crystal & symmetry & case & functional & remark & result \\
\hline
bcc tantalum & - & V_Ta-mediated Mg_Ta diffusion, path: the lowest for long-range travel & DFT-PBEsol & a rival form or path lies close; this method missed its lab check & migration barrier at a hydrostatic volumetric strain of -1.5% 0.791 eV; migration barrier at a hydrostatic volumetric strain of +1.5% 0.775 eV; diffusion barrier with -2% equibiaxial strain applied in the (110) plane (most favourable orientation) 0.693 eV; diffusion barrier with +2% equibiaxial strain applied in the (110) plane (most favourable orientation) 0.658 eV; Em under [100] uniaxial stress at -1% strain (most favourable orientation) 0.777 eV; Em under [100] uniaxial stress at +1% strain (most favourable orientation) 0.777 eV \\
fcc iridium & - & V_Ir-mediated Mo_Ir diffusion, path: the lowest for long-range travel & DFT-PBEsol & a rival form or path lies close; this method missed its lab check & migration barrier at a hydrostatic volumetric strain of -1.5% 3.089 eV; migration barrier at a hydrostatic volumetric strain of +1.5% 2.875 eV; diffusion barrier with -2% equibiaxial strain applied in the (111) plane (most favourable orientation) 3.154 eV; diffusion barrier with +2% equibiaxial strain applied in the (111) plane (most favourable orientation) 2.711 eV; Em under [100] uniaxial stress at -1% strain (most favourable orientation) 2.938 eV; Em under [100] uniaxial stress at +1% strain (most favourable orientation) 2.823 eV \\
fluorite-type cobalt disilicide & Fm-3m, #225 & V_Co-mediated Zn_Co diffusion, path: the lowest for long-range travel & DFT-PBEsol & not checked against measurements & migration barrier at a hydrostatic volumetric strain of -1.5% 2.991 eV; migration barrier at a hydrostatic volumetric strain of +1.5% 2.767 eV; diffusion barrier with -2% equibiaxial strain applied in the (001) plane (most favourable orientation) 2.922 eV; diffusion barrier with +2% equibiaxial strain applied in the (001) plane (most favourable orientation) 2.766 eV; Em under [100] uniaxial stress at -1% strain (most favourable orientation) 2.884 eV; Em under [100] uniaxial stress at +1% strain (most favourable orientation) 2.835 eV \\
bcc niobium & - & H diffusing interstitially, path: the lowest for long-range travel & DFT-PBEsol & this method makes the host too soft in shear; an unconfirmed saddle; this method missed its lab check & migration barrier at a hydrostatic volumetric strain of -1.5% 0.144 eV; migration barrier at a hydrostatic volumetric strain of +1.5% 0.142 eV; diffusion barrier with -2% equibiaxial strain applied in the (110) plane (most favourable orientation) 0.112 eV; diffusion barrier with +2% equibiaxial strain applied in the (110) plane (most favourable orientation) 0.077 eV; Em under [100] uniaxial stress at -1% strain (most favourable orientation) 0.128 eV; Em under [100] uniaxial stress at +1% strain (most favourable orientation) 0.111 eV \\
zinc blende aluminum arsenide & - & V_Al-mediated Si_Al diffusion, path: the lowest for long-range travel, charge -2 & DFT-r2SCAN & not checked against measurements & migration barrier at a hydrostatic volumetric strain of -1.5% 2.337 eV; migration barrier at a hydrostatic volumetric strain of +1.5% 2.362 eV; diffusion barrier with -2% equibiaxial strain applied in the (001) plane (most favourable orientation) 2.136 eV; diffusion barrier with +2% equibiaxial strain applied in the (001) plane (most favourable orientation) 2.245 eV; Em under [110] uniaxial stress at -1% strain (most favourable orientation) 2.297 eV; Em under [110] uniaxial stress at +1% strain (most favourable orientation) 2.335 eV \\
zinc blende indium phosphide & F-43m, #216 & V_In-mediated Si_In diffusion, path: the lowest for long-range travel, charge -2 & DFT-r2SCAN & this method missed its lab check & migration barrier at a hydrostatic volumetric strain of -1.5% 2.931 eV; migration barrier at a hydrostatic volumetric strain of +1.5% 2.967 eV; diffusion barrier with -2% equibiaxial strain applied in the (001) plane (most favourable orientation) 2.705 eV; diffusion barrier with +2% equibiaxial strain applied in the (001) plane (most favourable orientation) 2.822 eV; Em under [110] uniaxial stress at -1% strain (most favourable orientation) 2.888 eV; Em under [110] uniaxial stress at +1% strain (most favourable orientation) 2.946 eV \\
Cu & Fm-3m & Cr migration by the vacancy mechanism, path: the lowest for long-range travel, on Cu's site, paired with a vacancy of Cu & DFT-PBEsol & a rival form or path lies close; this method missed its lab check & migration barrier at a hydrostatic volumetric strain of -1.5% 0.762 eV; migration barrier at a hydrostatic volumetric strain of +1.5% 0.713 eV; diffusion barrier with -2% equibiaxial strain applied in the (111) plane (most favourable orientation) 0.776 eV; diffusion barrier with +2% equibiaxial strain applied in the (111) plane (most favourable orientation) 0.707 eV; Em under [100] uniaxial stress at -1% strain (most favourable orientation) 0.707 eV; Em under [100] uniaxial stress at +1% strain (most favourable orientation) 0.686 eV \\
3C-silicon carbide & - & P diffusing interstitially, path: the lowest for long-range travel, charge +1 & DFT-r2SCAN & a change of spin could lower the barrier; a rival form or path lies close; not checked against measurements & migration barrier at a hydrostatic volumetric strain of -1.5% 2.290 eV; migration barrier at a hydrostatic volumetric strain of +1.5% 2.550 eV; diffusion barrier with -2% equibiaxial strain applied in the (001) plane (most favourable orientation) 2.408 eV; diffusion barrier with +2% equibiaxial strain applied in the (001) plane (most favourable orientation) 2.695 eV; Em under [110] uniaxial stress at -1% strain (most favourable orientation) 2.354 eV; Em under [110] uniaxial stress at +1% strain (most favourable orientation) 2.451 eV \\
β-gallium oxide & C2/m, #12 & V_Ga-mediated Be_Ga diffusion, path: the lowest for long-range travel along one line, charge -4 & DFT-r2SCAN & the pair may not be bound; a rival form or path lies close; not checked against measurements & migration barrier at a hydrostatic volumetric strain of -1.5% 1.672 eV; migration barrier at a hydrostatic volumetric strain of +1.5% 1.623 eV; Em at -2% biaxial (001) in-plane strain 1.447 eV; Em at +2% biaxial (001) in-plane strain 1.718 eV; diffusion barrier under uniaxial [100] loading, strain -1% 1.594 eV; diffusion barrier under uniaxial [100] loading, strain +1% 1.703 eV \\
monoclinic HfO2 & P21/c & Be migration by the interstitial mechanism, path: the lowest for long-range travel along one line, charge +2 & DFT-r2SCAN & a rival form or path lies close; not checked against measurements & migration barrier at a hydrostatic volumetric strain of -1.5% 0.657 eV; migration barrier at a hydrostatic volumetric strain of +1.5% 0.544 eV; Em at -2% biaxial (001) in-plane strain 0.564 eV; Em at +2% biaxial (001) in-plane strain 0.609 eV; diffusion barrier under uniaxial [100] loading, strain -1% 0.626 eV; diffusion barrier under uniaxial [100] loading, strain +1% 0.572 eV \\
hexagonal germanium dioxide & - & V_O-mediated N_O diffusion, path: the lowest for long-range travel, charge -1 & DFT-r2SCAN & a rival form or path lies close; depends on the cell's size; not checked against measurements & migration barrier at a hydrostatic volumetric strain of -1.5% 3.387 eV; migration barrier at a hydrostatic volumetric strain of +1.5% 3.285 eV; Em at +2% biaxial (001) in-plane strain 3.209 eV; Em under [100] uniaxial stress at -1% strain (most favourable orientation) 3.361 eV; Em under [100] uniaxial stress at +1% strain (most favourable orientation) 3.304 eV \\
ZB gallium arsenide & - & Cl diffusing interstitially, path: the lowest for long-range travel, charge +1 & DFT-r2SCAN & a rival form or path lies close; this method missed its lab check & migration barrier at a hydrostatic volumetric strain of -1.5% 1.200 eV; migration barrier at a hydrostatic volumetric strain of +1.5% 1.146 eV; diffusion barrier with -2% equibiaxial strain applied in the (001) plane (most favourable orientation) 1.070 eV; diffusion barrier with +2% equibiaxial strain applied in the (001) plane (most favourable orientation) 1.070 eV; Em under [110] uniaxial stress at -1% strain (most favourable orientation) 1.201 eV; Em under [110] uniaxial stress at +1% strain (most favourable orientation) 1.200 eV \\
rock-salt TiN & Fm-3m & B migration by the interstitial mechanism, path: the lowest for long-range travel & DFT-PBEsol & a rival form or path lies close; not checked against measurements & migration barrier at a hydrostatic volumetric strain of -1.5% 1.303 eV; migration barrier at a hydrostatic volumetric strain of +1.5% 1.195 eV; diffusion barrier with -2% equibiaxial strain applied in the (001) plane (most favourable orientation) 1.241 eV; diffusion barrier with +2% equibiaxial strain applied in the (001) plane (most favourable orientation) 0.988 eV; Em under [100] uniaxial stress at -1% strain (most favourable orientation) 1.190 eV; Em under [100] uniaxial stress at +1% strain (most favourable orientation) 1.181 eV \\
wurtzite ZnO & P63mc & F migration by the vacancy mechanism, path: the lowest for long-range travel within one plane, on O's site, paired with a vacancy of O, charge +1 & DFT-r2SCAN & a rival form or path lies close; not checked against measurements & migration barrier at a hydrostatic volumetric strain of -1.5% 2.541 eV; migration barrier at a hydrostatic volumetric strain of +1.5% 2.198 eV; Em at +2% biaxial (001) in-plane strain 2.157 eV; Em under [100] uniaxial stress at -1% strain (most favourable orientation) 2.378 eV; Em under [100] uniaxial stress at +1% strain (most favourable orientation) 2.338 eV \\
α-titanium & - & V_Ti-mediated Zn_Ti diffusion, path: the lowest for long-range travel within one plane & DFT-PBEsol & a rival form or path lies close; this method missed its lab check & migration barrier at a hydrostatic volumetric strain of -1.5% 0.809 eV; migration barrier at a hydrostatic volumetric strain of +1.5% 0.767 eV; Em at -2% biaxial (001) in-plane strain 0.906 eV; Em at +2% biaxial (001) in-plane strain 0.641 eV; Em under [100] uniaxial stress at -1% strain (most favourable orientation) 0.741 eV; Em under [100] uniaxial stress at +1% strain (most favourable orientation) 0.754 eV \\
C & Fd-3m & Au migration by the interstitial mechanism, path: the lowest for long-range travel, charge -1 & DFT-r2SCAN & this method missed its lab check & migration barrier at a hydrostatic volumetric strain of -1.5% 7.652 eV; migration barrier at a hydrostatic volumetric strain of +1.5% 7.544 eV; diffusion barrier with -2% equibiaxial strain applied in the (001) plane (most favourable orientation) 7.572 eV; diffusion barrier with +2% equibiaxial strain applied in the (001) plane (most favourable orientation) 7.340 eV; Em under [110] uniaxial stress at -1% strain (most favourable orientation) 7.395 eV; Em under [110] uniaxial stress at +1% strain (most favourable orientation) 7.340 eV \\